Computed values

Compound & System & Theory & Remark & ΔE vs. H(ads) [eV] \\
\hline
Co/Si-terminated CoSi$_2$(110) with H in a subsurface interstitial position & weakest-bound of 8 H_ads per cell (9.9 nm⁻²) taken to its lowest-energy site with depth between 2.15 and 4.3 Å, the rest remaining H_ads & rev-vdW-DF2 & this method missed its lab check on pure metals; reference state: metastable, as a structure with another adatom moved lies lower & 1.24 \\
interstitial hydrogen beneath the stepped Rh(211) surface & H coverage 15.5 atoms/nm² (11 per cell), most weakly bound atom at its most stable subsurface site within 2.15 Å of the surface, the rest staying adsorbed & RPBE on rescaled rev-vdW-DF2 geometries & the same calculation in rev-vdW-DF2 missed its lab check on pure metals & 0.50 \\
subsurface interstitial H under the Ru(10-10) surface & the most weakly bound atom of an adsorbed layer of 14.4 H atoms/nm² (10 per cell), with the others left on the surface, most stable site up to 2.15 Å deep & RPBE on rescaled rev-vdW-DF2 geometries & the same calculation in rev-vdW-DF2 missed its lab check on pure metals & 0.76 \\